Q: What does HISS give for a W_Hf center in m-HfO2 (total magnetic moment 2 μB for q = 0 and 3 μB for q = -1) (remark: this method missed its lab check)?
A: The transition level above valence band (0/-1) is 5.49 eV and the transition level below conduction band (0/-1) is 1.09 eV.

Q: What does DD-RSH-CAM give for an Er_Si center in α-Si3N4 in P31c (Wyckoff 6c, CN = 4 (N), d_avg = 1.74 Å) (remark: the carriers may be the host's own; a charge may not be stable; this method missed its lab check; 4f levels left out)?
A: The transition level above valence band (+2/+1) is 0.62 eV and the transition level below conduction band (+2/+1) is 6.64 eV.

Task: estimate the G0W0 from r2SCAN + r2SCAN relaxation energies result for interstitial F in α-Al2O3 in R-3c (remark: a lower state may be missing; the host's gap may be too narrow; the carriers probably lie mostly on the host's atoms; not converged with the cell's size; not checked against measurements).
Answer: transition level above valence band (+2/+1) 0.93 eV and transition level above valence band (+1/-1) 3.05 eV

Task: estimate the G0W0 from r2SCAN + r2SCAN relaxation energies result for Au on C's site in 3C-SiC in F-43m (remark: spin-orbit coupling matters here, and is left out; less sure for a partly filled d or f shell; not converged with the cell's size; not checked against measurements).
Answer: transition level above valence band (+2/+1) 1.81 eV